Simulation summary

| Crystal | Space group | System | Theory | Remark | Formation energy [eV] |
|---|---|---|---|---|---|
| TiTaRu2 | P4/mmm | neutral Ta vacancy, 32-atom cell, from the pure elements | DFT (PBEsol) | - | 1.29 |
| Cd6SSe3Te2 | P3m1, no. 156 | neutral antisite Se on the Cd sublattice (site 1 of 6), 36-atom cell, from the pure elements | DFT (PBEsol) | - | 3.11 |
| PbGeC2 | P-4m2 | neutral C vacancy, 32-atom cell, from the pure elements | DFT (PBE) | doubtful: it includes the strain energy of another functional's geometry | -0.27 |
| spinel trinickel tetrasulfide | - | neutral Ni monovacancy (6-fold site), 28-atom cell, Ni-rich | PET-OMat-S (machine-learned potential) | - | 2.66 |
| Li3Ag | Fm-3m, no. 225 | neutral Ag monovacancy, 32-atom cell, Li-rich | SevenNet-l3i5 (machine-learned potential) | - | 0.36 |
| MoCrAl | I4mm | neutral Cr vacancy, 27-atom cell, from the pure elements | RPBE | doubtful: it includes the strain energy of another functional's geometry | 1.42 |
| In6PAs5 | Cm, no. 8 | neutral In monovacancy (site 3 of 6), 36-atom cell, from the pure elements | r²SCAN+D3(BJ) | doubtful: it includes the strain energy of another functional's geometry | 4.05 |
| GeSi2 | Cm | neutral Ge-on-Si antisite (site 2 of 8), 24-atom cell, Si-rich | DFT (r2SCAN) | - | -0.03 |